First-principles data

a SrBiAs(001) slab [#63] (10.8 Å film) was studied in r2SCAN, where its mean nearest-neighbour distance equals 2.909 Å, its distance between the top and bottom atomic planes of the slab equals 8.928 Å and its shortest interatomic contact equals 2.419 Å.

Within r2SCAN+D3(BJ)-ATM, a neutral S vacancy (next to 6 Sr) in Sr3Bi2S4Te2 [R-3m] (33-atom cell, from the pure elements) is found to have an E_f of 5.5 eV.